Calculated properties

Formula  Symmetry  Case  Functional  Result
GdSc2ZnN  P4/mmm  -  DFT (PBEsol)  mean atomic volume 18.2 Å^3/atom
InAl2BP4  Cm  -  DFT (PBEsol)  enthalpy of formation -0.21 eV atom⁻¹
LiCd2GaS4  I-4  biaxially strained by +4.5% in the (001) plane  DFT (r2SCAN)  mean atomic volume 23.0 Å^3/atom
MoSTe  P-6m2  -  rev-vdW-DF2  enthalpy of formation -0.57 eV atom⁻¹
Cu2CdTiTe4  I-42m  -  PET-OMat-S (machine-learned potential)  mean atomic volume 29.5 Å^3/atom
C2H12Ga2N2  P21/c  -  r²SCAN+rVV10  CBM effective mass 1.00 mₑ
MgCoNi3O8  R-3m  +1.5% biaxial strain in the (11-20) plane  PET-OMAD-S (machine-learned potential)  energy difference ΔE with respect to the unstrained lattice 3.078 meV/atom; mean in-plane stress (negative in compression) 3.131 GPa
ordered GaSe0.5S0.5  R3m  biaxially strained by +2% in the (0001) plane  r²SCAN+D3(BJ)  lowest optical phonon frequency at Γ (imaginary shown as negative) 64.02 1/cm